Calculated properties

Compound & Symmetry & System & Method & Remark & Result \\
\hline
zircon-type scandium vanadate & - & H$_{\mathrm{i}}$ defect, growth conditions giving the lowest defect formation energy & r²SCAN with HSE06 band edges & further charges may be stable & energy of defect formation with the Fermi level at the gap centre 0.10 eV \\
dittmarite-type KNiPO$_4$·H$_2$O (110) & - & terminated by H (out of KH) over O, H, O, K (out of KH) and Ni, from the bulk band edges & HSE06 hybrid DFT & - & ionization potential 6.72 eV \\
palladium(II) selenide & P4$_2$/mbc & Cl$_{\mathrm{Se}}$ defect, Wyckoff site 8g, x = 0.4, y = 0.9, z = 0.25, growth conditions minimizing the defect's E$_{form}$ & r²SCAN with HSE06 band edges & further charges may be stable & energy of defect formation with the Fermi level at the gap centre 0.36 eV \\
ilmenite-type magnesium metagermanate & R-3 & Vac$_{\mathrm{O}}$ defect, growth conditions giving the lowest defect formation energy & r²SCAN with HSE06 band edges & - & energy of defect formation with the Fermi level at the gap centre 2.16 eV \\
wurtzite AlAs & P63mc & interstitial Al & HSE06 hybrid DFT & further charges may be stable & trap level E$_t$ − E$_v$ (2+/+) 0.50 eV; trap depth E$_c$ − E$_t$ (2+/+) 1.89 eV; trap level E$_t$ − E$_v$ (+/0) 2.35 eV; trap depth E$_c$ − E$_t$ (+/0) 0.04 eV \\
C$_4$H$_6$O$_7$Sr (001) & P2$_1$ & terminated by H (out of HO) over a half-occupied layer of O, H, Sr, a half-occupied layer of O, O (out of HO) and O, from the bulk band edges & r²SCAN+rVV10 & - & ionization potential 5.80 eV \\
La$_3$YO$_6$ & R-3 & Mg$_{\mathrm{Y}}$ defect, position 3a, x/a = 0, y/b = 0, z/c = 0 & r²SCAN with HSE06 band edges & - & trap level E$_t$ − E$_v$ (0/−) 1.07 eV; trap depth E$_c$ − E$_t$ (0/−) 4.32 eV \\
wurtzite ZnS & P63mc & Zn on S's site & r²SCAN with HSE06 band edges & - & trap level E$_t$ − E$_v$ (2+/+) 1.79 eV; trap depth E$_c$ − E$_t$ (2+/+) 1.65 eV; trap level E$_t$ − E$_v$ (+/0) 1.96 eV; trap depth E$_c$ − E$_t$ (+/0) 1.48 eV; trap level E$_t$ − E$_v$ (0/−) 2.72 eV; trap depth E$_c$ − E$_t$ (0/−) 0.72 eV \\
Li$_4$UO$_5$ & I4/m & Cl$_{\mathrm{O}}$ defect, Wyckoff position 8h (0.09, 0.71, 0) & HSE06 hybrid DFT & - & trap level E$_t$ − E$_v$ (+/0) 2.49 eV; trap depth E$_c$ − E$_t$ (+/0) 1.55 eV \\
wurtzite indium(III) antimonide & - & Sn$_{\mathrm{Sb}}$ defect & r²SCAN+rVV10 with HSE06 band edges & - & trap level E$_t$ − E$_v$ (0/−) 0.03 eV; trap depth E$_c$ − E$_t$ (0/−) 0.34 eV \\
YCo$_2$B$_2$ (101) & I4/mmm & terminated by B over Co & r2SCAN meta-GGA & - & directionally averaged tensile surface stress 1.1 N/m \\
BaSr$_2$O$_3$ & P-3m1 & hole self-trapping & r2SCAN meta-GGA & - & self-trapping energy E$_{ST}$ 0.47 eV; level position above the VBM 1.35 eV; lattice deformation energy 0.88 eV; hopping barrier 0.15 eV \\